Task: estimate the r²SCAN result for tetragonal Ba2Rh3IrSn4 (P-4m2).
Answer: D(EF) with spin-orbit interaction 0.59 per eV per atom

Task: estimate the r²SCAN result for CrRh5Pt2 (I4/mmm).
Answer: D(EF) with spin-orbit interaction 0.98 per eV per atom and spin-orbit-corrected cohesive energy E_coh 5.13 eV per atom

Task: estimate the r²SCAN result for hexagonal DyZnTl (P63/mmc).
Answer: D(EF) with spin-orbit interaction 0.46 per eV per atom

Task: estimate the r²SCAN result for orthorhombic MoNi5Pt6 (Immm).
Answer: D(EF) with spin-orbit interaction 0.73 per eV per atom